We ran PBEsol at r2SCAN's lattice on the ($\mathrm{F_{C}}$ + $\mathrm{Sc_{Si}}$) complex in 4H-silicon carbide (4H polytype, charge 0, C1 but nearly Cs symmetry) and found that its F-Si bond distance at the defect site is 1.656 Å.